## amorphous InGaZnO4 of low density (5.53 g/cm³), O atom (bonded to 1 In and 2 Ga; 2.57 Å from the defect) at interstitial H (charge -1; as a hydroxyl; nearest metals Ga at 2.4 Å, In at 2.6 Å, In at 2.7 Å, Ga at 2.7 Å and Ga at 2.9 Å)
r2SCAN meta-GGA results
remark: such values missed their lab check; a learned potential made the glass; metals trap two of the electrons, and in HSE06 such forms are almost never as stable as charge +1
C_Q (e²qQ/h) of ¹⁷O: 4.99 MHz
η (EFG): 0.49